First-principles data

Within r²SCAN with HSE06 band edges, Ti on Y's site in rhombohedral YOF (R-3m) (remark: such peaks were too low in GaN; this method missed its lab check on levels) is found to have an emission peak if radiative (hole capture at charge 0) of 2.88 eV.
Within HSE, the N$_{O}$-N$_{O}$ complex in c-indium sesquioxide (charge +3, spin 1/2, about C1 symmetry, nucleus: N with 1 N at 1.18 Å and 2 In at 2.40 to 2.45 Å, part of the defect and with the most spin) is found to have a principal ¹⁴N hyperfine value (smallest in size) of -15.8 MHz, a principal ¹⁴N hyperfine value (middle in size) of -16.4 MHz, a principal ¹⁴N hyperfine value (largest in size) of 56.4 MHz and a core-polarization part of the isotropic ¹⁴N hyperfine coupling of -23.4 MHz.
Within r²SCAN, regular O site near the interface between amorphous In$_2$O$_3$ and amorphous HfO$_2$ on top of it (1.0 Å into the amorphous HfO2 from interface 1, total charge +1, reaction: O-H → H on another O, sought towards the channel's middle) (remark: one path at one site in one model; not checked against measurements) is found to have a reverse barrier of 0.56 eV.
Within harmonic transition-state theory on rev-vdW-DF2, the reaction MoCp2(NH)* → MoCp2* + NH* on Mo/N-terminated β-Mo2N(001) (remark: this method missed its lab check on barriers; the barrier may be far too high, as the path may not begin at the reactant's lowest pose) is found to have a log10 of the backward rate constant in s⁻¹ (300 °C, per site at unit coverages) of 3.3.